DFT results

PBE+D3(BJ) predicts that WTaS2Se2 (No. 156) (ε_biax = -1.5% in the (0001) plane) has a lattice parameter a of 3.240 Å, a c lattice constant of 12.40 Å, a density ρ of 8.641 g cm⁻³, an average nearest-neighbor distance of 2.470 Å, a minimum first-shell distance around S of 2.415 Å and a largest S–ligand distance in the first coordination shell of 2.441 Å. DFT-PBEsol predicts that a nanosheet of ordered SnS0.5Se0.5 has a ΔH_f of -0.4 eV per atom. PET-OMat-S (machine-learned potential) predicts that Hf2Ti3CN4 (C2/m) has a cell volume per atom of 11 A^3/atom. GW (G0W0 from PBEsol) predicts that ordered GeSe0.5Te0.5 (No. 31) (+3.38% shear, axes [001] and [010]) has a theoretical energy gap of 0.6 eV. DFT-PBE predicts that a nanosheet of Ga3Tl3Se4Te2 (remark: doubtful) has a valence band maximum below the vacuum level of 5.7 eV. DFT-HSE06 predicts that ScAgS2 (scandium silver sulfide) (No. 160) has a theoretical energy gap of 2.1 eV. PET-MAD-S 1.6 (machine-learned potential) predicts that ordered Si0.5Sn0.5 (No. 187) has a cell volume per atom of 27 A^3/atom. optB88-vdW predicts that the Mn-Fe compound Mn2Fe3 (No. 69) has a theoretical energy gap of 0.0 eV. DFT-r2SCAN gives a nanosheet of ZrSnS4 (zirconium tin sulfide) a valence band maximum below the vacuum level of 6.9 eV. r²SCAN+SOC predicts that Ca3SiS (P3m1) has a ΔH_f of -1.0 eV per atom. DFT-PBEsol gives PdMnS2 (palladium manganese sulfide) (No. 25) (remark: not the ground state) a ΔH_f of -0.4 eV per atom. non-SCC DFTB (tight binding) gives silicon(IV) oxide (No. 180) (ε_biax = -3% in the (10-10) plane) a strain-induced change in total energy of 15.99 meV atom⁻¹ and an average of the two in-plane principal stresses (tension taken as positive) of -6.574 GPa. DFT-r2SCAN predicts that TiTa7Al2C6 (titanium tantalum aluminum carbide) (No. 156) (ε_biax = -0.5% in the (0001) plane) has a relative change in the (0001) interplanar spacing of 0.356 %. DFT-PBEsol predicts that ScYAlN3 (I4mm) has a cell volume per atom of 12 A^3/atom. MACE-MPA-0 (machine-learned potential) gives the La-Cu-Mg compound La2CuMg (No. 123) a ΔH_f of -0.1 eV per atom. EAM (force field) gives the Mg-Pd compound Mg2Pd (No. 180) (remark: doubtful: it relaxed to a cell whose proportions differ from the given one's by over 8%) a B_0 of 60 GPa.